{"formula": "Cu2CdSnTe2.5S1.5", "sg": "I-42m", "case": "random alloy", "xc": "r²SCAN+rVV10", "cell volume per atom [Å³/atom]": 26.1}